crystal & space group & case & method & remark & result \\
\hline
the reaction Ti(CH3NCH2)(N(CH3)2)* → Ti(N(CH3)2)* + CH3NCH2* on Al-terminated Al3Ti(110) & - & - & harmonic transition-state theory on RPBE//rev-vdW-DF2 & the program warned about an electronic state & log10 of the forward rate constant in s⁻¹ at 200 °C -4.2; log10 of the forward rate constant in s⁻¹ at 300 °C -1.3; log10 of the forward rate constant in s⁻¹ at 400 °C 0.8; log10 of the reverse reaction rate per site in s⁻¹ at unit coverages and 300 °C 11.3 \\
initially bare wurtzite ZnO(10-10), after adsorbing 3.0 HBr per nm² & - & 1.34 nm² cell & HSE06//r2SCAN+rVV10 & - & ΔE_vac vs. the unmodified surface (referenced to the potential deep in the slab) 0.49 eV \\
monoclinic (P21/c) ZrO2 with Si on 3.12% of the cation sites and uncompensated vacancies on 3.12% of the O sites & - & stress-free, one quasi-random Zr31SiO62 cell & DFT-LDA & not checked against measurements & total energy difference with respect to the polar Pca2_1 polymorph -31.5 meV per formula unit \\
gaseous BrF5⁺ & - & doublet, cation of: bromine pentafluoride & ωB97X-D3(BJ) & - & zero-point energy correction 0.353 eV; lowest normal-mode frequency (harmonic) 174 cm-1; highest ν_harm 792 cm-1 \\
gaseous InF(NH2)2 & - & name: diamidofluoroindium & r2SCAN-D4//ωB97X-D3(BJ) & not checked against measurements & vertical ionization energy 9.26 eV; adiabatic ionisation energy 8.83 eV; adiabatic electron affinity (EA_a) 1.12 eV; anion vertical electron detachment energy (VEDE) 2.02 eV \\
Si dangling bond with two N and one O back bonds near the Si(001)/Si₂N₂O interface & - & 3.4 Å into the amorphous Si2N2O from interface 2, total charge 0, reaction: Si-H + H2O → Si-OH + H2 & r2SCAN + transition-state theory with a kT/h prefactor & one path at one site in one model; not checked against measurements & log10 of the ZPE-corrected forward rate constant in s⁻¹ at 125 °C -7.5; log10 of the ZPE-corrected forward rate constant in s⁻¹ at 400 °C 1.0; log10 of the ZPE-corrected reverse rate constant in s⁻¹ at 125 °C -16.8; log10 of the ZPE-corrected reverse rate constant in s⁻¹ at 400 °C -4.4 \\
isolated neutral Na–Ti atom pair & - & lowest electronic state found & scalar-relativistic r2SCAN & - & excitation energy from the lowest to the next electron configuration found at 1.8 Å 0.62 eV; excitation energy from the lowest to the next electron configuration found at 2 Å 0.40 eV; excitation energy from the lowest to the next electron configuration found at 2.2 Å 0.23 eV; excitation energy from the lowest to the next electron configuration found at 2.4 Å 0.13 eV; excitation energy from the lowest to the next electron configuration found at 2.6 Å 0.06 eV \\
cyclo[CH₂CH₂CH₂CH₂CH₂CH₂]* on Si-terminated tetragonal MoSi₂(112) & - & - & r2SCAN+rVV10//rev-vdW-DF2 & the same calculation in rev-vdW-DF2 missed its lab check on binding energies & harmonic-oscillator adsorption free energy at 10 Pa, 200 °C 0.65 eV; harmonic-oscillator adsorption free energy at 10 Pa, 300 °C 0.88 eV; harmonic-oscillator adsorption free energy at 10 Pa, 400 °C 1.09 eV \\
copper & Fm3̄m & C atoms randomly occupying interstitial sites, 2.9 per 100 lattice sites & GGA-PBEsol & - & closest C···C contact 2.82 angstrom; minimum C–Cu nearest-neighbor distance 1.88 angstrom; closest Cu···Cu contact 2.44 angstrom \\
gas-phase ion-pair formation e⁻ + ZnEt(iPr) → ZnEt⁻ + iPr⁺ + e⁻ & - & - & r2SCAN-D4//ωB97X-D3(BJ) & not checked against measurements & thermochemical threshold at 0 K 9.07 eV \\
non-crystalline In–Ga–Zn oxide with [In]:[Ga]:[Zn] = 1:3:2 & - & O atom (bonded to 3 Ga; 3.09 Å from the defect) at an O vacancy (charge +2; the missing O was bonded to 1 In, 1 Ga and 1 Zn; nearest metals In at 2.2 Å, Ga at 2.5 Å, Zn at 2.7 Å, Zn at 3.0 Å and Ga at 3.8 Å) & HSE06 on r2SCAN geometries & such values missed their lab check; a learned potential made the glass; includes a lasting rearrangement of the glass & ¹⁷O quadrupolar coupling constant C_Q 6.10 MHz \\
surface reaction SiH₄* + Cl* → SiH₃* + HCl* on the Si-terminated (111) surface of C54 TiSi₂ & - & - & optB88-vdW//rev-vdW-DF2 & the same calculation in rev-vdW-DF2 missed its lab check; a pose with a barely broken bond is lower & activation barrier from reactants adsorbed at infinite separation 1.04 eV \\
zinc-blende InP & F-43m & Ga on P's site, net spin 2 μB at charge 0 and 1 μB at charge -1 & HISS & the spin is unsure; such values missed their lab check & vertical emission energy for radiative electron capture at charge state 0 0.46 eV; vertical photoionization energy for electron emission from charge state -1 1.06 eV; vertical luminescence energy for valence-band hole capture, initial defect charge -1 0.67 eV; vertical excitation energy from the VBM to the defect level, initial charge state 0 1.27 eV \\
diamond cubic silicon & - & Hᵢ-Vac_Si pair, net spin 1 μB at charge 0 and 2 μB at charge -1 & DD-r2SCAN & the spin is unsure; such values missed their lab check & relaxation energy in charge state 0, from the equilibrium geometry of charge state -1 0.18 eV; HR factor, q = 0, starting at the q = -1 geometry 13; effective vibrational quantum ħΩ at charge 0 along the generalized coordinate Q between charge states 0 and -1 14 meV; relaxation energy in charge state -1, from the equilibrium geometry of charge state 0 0.22 eV; HR factor, q = -1, starting at the q = 0 geometry 16; effective vibrational quantum ħΩ at charge -1 along the generalized coordinate Q between charge states 0 and -1 14 meV \\
non-crystalline In-Zn oxide of metal composition In:Zn = 1:3 & - & O atom (bonded to 1 In and 3 Zn; 3.85 Å from the defect) at an O vacancy (charge +2; the missing O was bonded to 2 In and 1 Zn; nearest metals In at 2.3 Å, Zn at 2.3 Å, In at 2.7 Å, Zn at 2.8 Å and Zn at 2.9 Å) & r²SCAN & such values missed their lab check; a learned potential made the glass & ¹⁷O quadrupolar coupling constant C_Q 3.17 MHz; electric field gradient asymmetry parameter 0.69 \\
NiAl(110) + 8.7 N/nm² (adsorbed on the bare surface) & - & reaction N(g) → N(surface), 0.92 nm² cell & rev-vdW-DF2//r2SCAN+rVV10 & r2SCAN+rVV10 missed its lab check; a rebuilt layer, which a real surface needn't reach; r2SCAN+rVV10's magnetism here may be an artefact; this coverage is unstable against its neighbours, or a lower structure was missed & coverage-averaged reaction energy, 0 → this coverage -5.53 eV \\
gas-phase reaction MoOF4 + Si(OCH3)(OSiH3)3 → MoO(OSi(OSiH3)3)F3 + CH3F & - & second reactant: a molecular model of a methoxy group; surface modeled: silica & transition-state theory with Eckart tunneling on PBE0-D3(BJ)//ωB97X-D3(BJ) & not checked against measurements & log10 of the bimolecular rate constant in cm³/(molecule·s) at 100 °C (high-pressure limit) -43.9; log10 of the bimolecular rate constant in cm³/(molecule·s) at 200 °C (high-pressure limit) -38.0; log10 of the bimolecular rate constant in cm³/(molecule·s) at 300 °C (high-pressure limit) -34.1; log10 of the bimolecular rate constant in cm³/(molecule·s) at 400 °C (high-pressure limit) -31.3 \\
indium gallium zinc oxide & R3m & Nb_Zn center & DD-RSH-CAM & - & 300 K emission peak width (FWHM) for capture of a VBM hole by the +2 charge state 0.79 eV \\
La/W co-substituted Hf₀.₅Zr₀.₅O₂ (monoclinic, P21/c) with cation fractions of 12.5% and 6.25%, respectively & - & stress-free, one quasi-random Hf13Zr13La4W2O64 cell & r2SCAN+rVV10 & not checked against measurements; the monoclinic phase is strongly distorted & theoretical bandgap energy (counting any defect levels) 3.06 eV \\
amorphous HfO₂ on an amorphous InGaZn₄O₇ substrate & - & Ga atom (bonded to 3 O at 1.80 to 1.87 Å and 1 F at 1.91 Å; bonded to the added F; 0.4 Å into the amorphous InGaZn4O7 from the interface) at an O vacancy with added F (charge +1; 0.3 Å into the amorphous InGaZn4O7 from the interface) in a stack & r2SCAN ΔSCF on HSE06 geometries & atoms' shifts narrowly missed their lab check; one small model of the interface & Ga 2p core-level shift with respect to the mean binding energy in the interior of a-InGaZn₄O₇ without the defect 0.45 eV \\
a free-standing (001) film of 8 cation layers cut from tetragonal (P42/nmc) HfO2 & - & indexed on a 3.6 × 3.6 × 5.2 Å cell, with 2 H2O taken up on each face per 25 Å² cell & LDA on r2SCAN+rVV10 geometries & the same calculation in r2SCAN+rVV10 missed its lab check; it may have no barrier to the lower form; only metastable & surface energy σ (mean of both faces, relative to the crystal and free H2O at 0 K) -0.29 J m-2; reaction energy per H₂O taken up by the bare film (negative if exothermic) -1.626 eV \\
the reaction HCl* → Cl* + H* on Mo(110) precovered with 8.0 N per nm² & - & 1.12 nm² cell & RPBE//rev-vdW-DF2 & an adsorbed state may be short-lived & energy barrier for the surface reaction from the adsorbed initial state 0.84 eV \\
NiSi(111) slab with one Pd atom substituted at the Ni site 0.3 Å below its Ni/Si-terminated surface & - & axes b < a < c & r2SCAN+rVV10 on rescaled rev-vdW-DF2 geometries & the same calculation in rev-vdW-DF2 missed its lab check on pure metals & E_sub (Pd from Pd(s), Ni to FM Ni(s)) -0.25 eV; energy change on moving the impurity to this site from an equivalent site 4.0 Å below the surface -0.52 eV \\
ZrCu4Ag & F-43m & r2SCAN structure & r2SCAN with spin–orbit coupling & - & ballistic-limit conductance per cross-sectional area, current crossing the (001) plane 0.615 ×10¹⁵ S/m²; ballistic-limit conductance per cross-sectional area, current crossing the (110) plane 0.654 ×10¹⁵ S/m²; ballistic-limit conductance per cross-sectional area, current crossing the (111) plane 0.640 ×10¹⁵ S/m² \\
In/Ta-codoped ZrO₂ in the antipolar Pbca phase, 3.12 cation% In and 3.12 cation% Ta & - & stress-free, one quasi-random Zr30InTaO64 cell & DFT-LDA & not checked against measurements & shortest axis of the pseudocubic unit cell 4.983 angstrom; bpc (apc ≤ bpc ≤ cpc) 5.030 angstrom; pseudocubic long-axis length 5.208 angstrom \\
methylated amorphous SiO₂ with 2.8 Si-CH₃/nm² and 1.4 OH/nm² (model of SiOCH) & - & reaction [C4H9O3P]H* + RuO4 → [C4H9O3P]ORuO2(OH)* at a full inhibitor layer of butylphosphonic acid (bound by BuPO3H2 + OH* → PC4H10O3* + H2O; 0.7 per nm²), 1.45 nm² cell & rev-vdW-DF2//r2SCAN+rVV10 & not checked against measurements; one patch of a glass that a learned potential made; the slab may have a lower form & transition-state energy referenced to the reactants at infinite separation 0.65 eV; energy barrier with respect to the adsorbed state 0.97 eV; energy of the adsorbed products relative to the separated reactants -1.17 eV \\
CH₃C(CH₂)CH₃(a) → CH₃C(CH)CH₃(a) + H(a) on the Si-terminated (101̄2) face of TaSi₂ & - & - & optB88-vdW//rev-vdW-DF2 & the same calculation in rev-vdW-DF2 missed its lab check & energy barrier for the surface reaction from the adsorbed initial state 0.76 eV; Ea,app (from the gas-phase reactant) -0.14 eV \\
a-GeS₂ & - & one H2 molecule, at one cell's bottleneck, centred 2.71 Å from the nearest atom of the undisturbed glass, closest contact H to S 2.71 Å & r2SCAN on r2SCAN+rVV10 geometries & not checked against measurements; a learned potential made the glass & Ea for permeation (highest transition state on the easiest route through the glass vs. the free gas) 0.22 eV; bottleneck energy of the easiest diffusion path through the glass, relative to the most stable site 0.26 eV \\
CH₃N(CH)CHCHN(CH₂)CH₂* → CH₃N(C)CHCHN(CH₂)CH₂* + H* step on the Ni-terminated δ-Ni₂Si(100) slab (axes b < a < c) & - & - & harmonic transition-state theory on rev-vdW-DF2 & this method missed its lab check on barriers & log10 of the forward rate constant in s⁻¹ at 200 °C 5.0; log10 of the forward rate constant in s⁻¹ at 300 °C 6.5; log10 of the forward rate constant in s⁻¹ at 400 °C 7.5; log10 of the reverse reaction rate per site in s⁻¹ at unit coverages and 300 °C 8.4 \\
B2 AuCd & - & - & RPBE & not checked against measurements; the lattice has imaginary phonons at 295 K in one or more functionals & combined area of the spin-up and spin-down Fermi surfaces 32.0 Å⁻²; ⟨vF⟩ 14.9 ×10⁵ m/s; density of states at the Fermi level 0.272 states/(eV atom) \\
non-crystalline In–Ga–Zn oxide with [In]:[Ga]:[Zn] = 4:2:3 & - & O atom (bonded to 3 In; 2.61 Å from the defect) at an O vacancy holding two H (charge +2; as one H on metal and a hydroxyl; the missing O was bonded to 2 In and 2 Ga; nearest metals Ga at 1.8 Å, Ga at 2.2 Å, In at 2.4 Å, In at 2.5 Å and Zn at 3.5 Å) & r²SCAN & not checked against measurements; a learned potential made the glass; without the cell's charged background, about 0.2 eV higher per unit of positive charge; with the core hole its sign may differ & initial-state O 1s core-level binding energy shift relative to the O average in the defect-free film 0.00 eV; change in the atom's initial-state O 1s binding energy on introducing the defect 0.08 eV \\
solid Ga(C3H9As)Cl3 (C3H9As has SMILES C[As](C)C) & - & molecular crystal, space group P21/m, 2 formula units per primitive cell & r2SCAN+rVV10//rev-vdW-DF2 & the same calculation in rev-vdW-DF2 missed its lab check on differences between like compounds; melting and decomposition are ignored & log₁₀[p_vap(25 °C)/Pa] -3.9; log₁₀[p_vap(100 °C)/Pa] 0.2; log₁₀[p_vap(150 °C)/Pa] 2.1; log₁₀[p_vap(200 °C)/Pa] 3.5; T_sub at a vapor pressure of 1 Torr 425 K \\